Simulation summary

Crystal & Case & Theory & Remark & Result \\
\hline
adsorbed CH₃O on the (0001) surface of ruthenium & 1.02 nm² surface supercell & optB88-vdW//rev-vdW-DF2 & - & integral formation energy per adsorbate at 1.0 nm⁻² coverage, vs. CH₄(g), H₂O(g) and H₂(g) 0.28 eV; integral formation energy per adsorbate at 2.0 nm⁻² coverage, vs. CH₄(g), H₂O(g) and H₂(g) 0.31 eV; integral formation energy per adsorbate at 3.9 nm⁻² coverage, vs. CH₄(g), H₂O(g) and H₂(g) 0.38 eV; integral formation energy per adsorbate at 5.9 nm⁻² coverage, vs. CH₄(g), H₂O(g) and H₂(g) 0.45 eV; integral formation energy per adsorbate at 6.9 nm⁻² coverage, vs. CH₄(g), H₂O(g) and H₂(g) 0.46 eV; integral formation energy per adsorbate at 7.9 nm⁻² coverage, vs. CH₄(g), H₂O(g) and H₂(g) 0.51 eV \\
NH-covered Si-terminated C54-TiSi₂(111) & 1.36 nm² surface supercell & optB88-vdW//rev-vdW-DF2 & not checked against measurements; the surface itself rearranges; lies above a mixture of thinner and denser layers in rev-vdW-DF2 & integral formation energy per adsorbate at 8.8 nm⁻², NH₃(g)/H₂(g) references -0.58 eV \\
an adlayer of SiH on Rh(111) & 1.01 nm² cell & r²SCAN+rVV10//rev-vdW-DF2 & the surface itself rearranges; the slab's lower magnetic state isn't used & integral formation energy per adsorbate at 11.9 nm⁻², SiH₄(g)/H₂(g) references -1.69 eV \\
adsorbed CH₃C on the (111) surface of iridium & 1.03 nm² surface supercell & r²SCAN+rVV10//rev-vdW-DF2 & - & integral formation energy per adsorbate at 1.0 nm⁻², CH₄(g)/H₂(g) references 0.71 eV; integral formation energy per adsorbate at 2.9 nm⁻², CH₄(g)/H₂(g) references 0.78 eV; integral formation energy per adsorbate at 3.9 nm⁻², CH₄(g)/H₂(g) references 0.83 eV; integral formation energy per adsorbate at 4.8 nm⁻², CH₄(g)/H₂(g) references 0.88 eV; integral formation energy per adsorbate at 5.8 nm⁻², CH₄(g)/H₂(g) references 0.92 eV; integral formation energy per adsorbate at 6.8 nm⁻², CH₄(g)/H₂(g) references 0.97 eV \\
an adlayer of atomic F on Si-terminated Mo3Si(110) & 1.35 nm² cell & r²SCAN+rVV10//rev-vdW-DF2 & not checked against measurements; the surface itself rearranges; at best metastable in rev-vdW-DF2; may be far too high, as forms that rebuild the surface were set aside & adlayer formation energy per adsorbate at 20.0/nm², with gas-phase F₂ as the reference state -3.72 eV \\
an adlayer of OH on Si-terminated CoSi2(111) & 1.12 nm² cell & optB88-vdW//rev-vdW-DF2 & not checked against measurements; the surface itself rearranges; lies above a mixture of thinner and denser layers in rev-vdW-DF2; the thin slab's top layer has slid & integral formation energy per adsorbate at 5.4 nm⁻², H₂O(g)/H₂(g) references -0.96 eV; integral formation energy per adsorbate at 8.1 nm⁻², H₂O(g)/H₂(g) references -1.08 eV; integral formation energy per adsorbate at 9.9 nm⁻², H₂O(g)/H₂(g) references -1.03 eV \\
adsorbed (CH₃)₃CN on the (111) surface of molybdenum & 1.2 nm² surface supercell & r²SCAN+rVV10//rev-vdW-DF2 & not checked against measurements; the surface itself rearranges; a forced packing, past saturation & integral formation energy per adsorbate at 5.8 nm⁻² coverage, vs. CH₄(g), NH₃(g) and H₂(g) 3.72 eV \\
adlayer of atomic Pt on Si-terminated PtSi(011) (axes b < a < c) & 1.58 nm² surface supercell & optB88-vdW//rev-vdW-DF2 & not checked against measurements; the surface itself rearranges; at best metastable in rev-vdW-DF2; lies above a mixture of thinner and denser layers in rev-vdW-DF2; may be far too high, as forms that rebuild the surface were set aside & E_f per adsorbate at 13.3 nm⁻² (average, referenced to bulk Pt) 0.02 eV; E_f per adsorbate at 15.2 nm⁻² (average, referenced to bulk Pt) 0.00 eV; E_f per adsorbate at 15.8 nm⁻² (average, referenced to bulk Pt) 0.01 eV \\
I-covered NiSi(111) surface with Ni/Si termination (atomic I adlayer) & 1.16 nm² surface supercell & optB88-vdW//rev-vdW-DF2 & not checked against measurements; at best metastable in rev-vdW-DF2 & adlayer formation energy per adsorbate at 8.6/nm², with gas-phase I2 as the reference state -0.90 eV \\
atomic C adlayer on Si-terminated tetragonal MoSi₂(112) & 1.24 nm² surface supercell & r²SCAN+rVV10//rev-vdW-DF2 & not checked against measurements; the surface itself rearranges & integral formation energy per adsorbate at 2.4 nm⁻², CH₄(g)/H₂(g) references 2.49 eV; integral formation energy per adsorbate at 4.8 nm⁻², CH₄(g)/H₂(g) references 2.50 eV \\
CH₃O(ads) on CoSi(100), mixed Co–Si termination & 1.17 nm² surface supercell & optB88-vdW//rev-vdW-DF2 & not checked against measurements; the surface itself rearranges; at best metastable in rev-vdW-DF2 & integral formation energy per adsorbate at 8.5 nm⁻² coverage, vs. CH₄(g), H₂O(g) and H₂(g) 0.29 eV; integral formation energy per adsorbate at 10.2 nm⁻² coverage, vs. CH₄(g), H₂O(g) and H₂(g) 0.54 eV; integral formation energy per adsorbate at 11.1 nm⁻² coverage, vs. CH₄(g), H₂O(g) and H₂(g) 0.70 eV \\
atomic Br adlayer on Al-terminated Al₃Ti(110) & 1.4 nm² surface supercell & rev-vdW-DF2 & not checked against measurements; the surface itself rearranges & adlayer formation energy per adsorbate at 7.1/nm², with gas-phase Br₂ as the reference state -1.90 eV \\
atomic F adlayer on Si-terminated TaSi₂(101̄2) & 1.53 nm² surface supercell & rev-vdW-DF2 & not checked against measurements; the surface itself rearranges; at best metastable in rev-vdW-DF2; may be far too high, as forms that rebuild the surface were set aside & adlayer formation energy per adsorbate at 21.0/nm², with gas-phase F₂ as the reference state -3.73 eV \\
an adlayer of CHC on Al/Sc-terminated Al3Sc(111) & 1.16 nm² cell & rev-vdW-DF2 & not checked against measurements; the surface itself rearranges; lies above a mixture of thinner and denser layers in rev-vdW-DF2 & integral formation energy per adsorbate at 5.2 nm⁻², CH₄(g)/H₂(g) references 3.14 eV; integral formation energy per adsorbate at 8.6 nm⁻², CH₄(g)/H₂(g) references 3.52 eV \\